First-principles data

## SiFI* dissociation to SiF* + I* on the CoSi2(110) surface exposing both Co and Si
rev-vdW-DF2 results
length of the breaking Si-I bond in the transition state: 2.79 Å
rigid-slab imaginary frequency at the first-order saddle point, given as a positive number: 21 cm⁻¹
net Bader charge of the adsorbate at the transition state: -0.19 e
ZPE correction to the forward barrier: -0.02 eV